Computed values

With r2SCAN meta-GGA, we obtain for orthorhombic VWO4 (Pmn2_1, #31) (2/2 superlattice) a formation energy from the elements of -2.25 eV per atom.

Calculations on orthorhombic Sr3Ca3Zn2 (Pmma, #51) (2/2 superlattice) with SevenNet-l3i5 (machine-learned potential) yield a formation energy from the elements of -0.09 eV per atom.

With r2SCAN meta-GGA, we obtain for orthorhombic TbYCuInC (Pmm2, #25) (2/2 superlattice) (remark: doubtful: it includes the strain energy of another functional's geometry) a formation energy from the elements of -0.35 eV per atom.

With r²SCAN+SOC, we obtain for rhombohedral Hf2GaC (R3m, #160) a formation energy from the elements of -0.84 eV per atom.

Calculations on zircon-type scandium vanadate (I4_1/amd, #141) with vdW-DF-cx (remark: doubtful: it includes the strain energy of another functional's geometry) yield a formation energy from the elements of -3.14 eV per atom.

Calculations on tetragonal Zr4MnFeZn2 (P4/mmm, #123) (1/1 superlattice) with MS1 yield a formation energy from the elements of -0.28 eV per atom.

With SCAN, we obtain for HgSnSe (Cmme) (remark: doubtful: it includes the strain energy of another functional's geometry) a formation energy from the elements of -0.24 eV per atom.

With r2SCAN meta-GGA, we obtain for Pd2In3Ga (Pn-3m) a formation energy from the elements of -0.44 eV per atom.

Calculations on monoclinic ZrTa2NiSi4 (Pm, #6) with SevenNet-0 (machine-learned potential) yield a formation energy from the elements of -0.56 eV per atom.

Calculations on orthorhombic PtSnO (Pca2_1, #29) with MACE-MPA-0 (machine-learned potential) yield a formation energy from the elements of -0.69 eV per atom.

With GGA-PBEsol, we obtain for γ-molybdenum monocarbide a formation energy from the elements of -0.23 eV per atom. In experiments on MoC (P-6m2), the formation enthalpy is -8.4 kJ/mol, or -0.0435 eV/atom (simple hexagonal, 298 K).

With rVV10, we obtain for trigonal NiPtO4 (P-3m1, #164) (3/3 superlattice) a formation energy from the elements of -0.65 eV per atom.

With r2SCAN meta-GGA, we obtain for HfTaCr4 (F-43m) a formation energy from the elements of 0.06 eV per atom.

Calculations on monoclinic PdAuIn3 (P2/m, #10) (1/1 superlattice) with r2SCAN meta-GGA yield a formation energy from the elements of -0.37 eV per atom.

Calculations on tetragonal ScAuCd (P4/mmm, #123) with DFT-LDA (remark: doubtful: it includes the strain energy of another functional's geometry) yield a formation energy from the elements of -0.54 eV per atom.

Calculations on RhSn2 (Cmce) with MACE-MPA-0 (machine-learned potential) yield a formation energy from the elements of -0.43 eV per atom.

With RPA@r²SCAN, we obtain for TiFeIrGa (F-43m) a formation energy from the elements of -0.67 eV per atom.

With GGA-PBEsol, we obtain for trigonal Sc2BiSb (P3m1, #156) (2/2 superlattice) a formation energy from the elements of -0.85 eV per atom.

With MS2, we obtain for orthorhombic Y2Si3Ge3 (Amm2, #38) (1/1 superlattice) (remark: doubtful: it includes the strain energy of another functional's geometry) a formation energy from the elements of -0.38 eV per atom.

With GGA-PBEsol, we obtain for orthorhombic CoNiFe2 (Imm2, #44) a formation energy from the elements of 0.05 eV per atom.

Calculations on tetragonal HfIn3 (I4/mmm, #139) with r2SCAN meta-GGA yield a formation energy from the elements of -0.16 eV per atom.

With r²SCAN+D3(BJ), we obtain for PbCdSTe (R3m) (remark: doubtful: it includes the strain energy of another functional's geometry) a formation energy from the elements of -0.51 eV per atom.

With r2SCAN meta-GGA, we obtain for NiPtGe4 (P21212) (2 + 2 superlattice) a formation energy from the elements of -0.20 eV per atom.

Calculations on Ni3Li (Pm-3m) with LAK (remark: doubtful: it includes the strain energy of another functional's geometry) yield a formation energy from the elements of 0.09 eV per atom.

With TM, we obtain for tetragonal MgCo2In (P4/mmm, #123) (remark: doubtful: it includes the strain energy of another functional's geometry) a formation energy from the elements of 0.10 eV per atom.

Calculations on trigonal YCu3As2 (P-3m1, #164) with GGA-PBEsol yield a formation energy from the elements of -0.50 eV per atom.

Calculations on orthorhombic TiPdGe (Pnma, #62) with optB88-vdW (remark: doubtful: it includes the strain energy of another functional's geometry) yield a formation energy from the elements of -0.62 eV per atom.

Calculations on orthorhombic InGa2P2Sb (Imm2, #44) with GGA-PBEsol yield a formation energy from the elements of -0.20 eV per atom.

With AM05, we obtain for AlB2 (P6/mmm) a formation energy from the elements of -0.07 eV per atom. When AlB2 (P6/mmm) is measured, the formation enthalpy is -67 kJ/mol (hexagonal).

Calculations on monoclinic KTiO3 (C2/m, #12) with rMS-RPBEl (remark: doubtful: it includes the strain energy of another functional's geometry) yield a formation energy from the elements of -2.12 eV per atom.

With PET-OMAD-S (machine-learned potential), we obtain for hexagonal Au2InSn (P-6m2, #187) (1/1 superlattice) a formation energy from the elements of -0.22 eV per atom.

With vdW-DF2, we obtain for monoclinic Mn2FeCo (C2/m, #12) (2/2 superlattice) (remark: doubtful: it includes the strain energy of another functional's geometry) a formation energy from the elements of 0.13 eV per atom.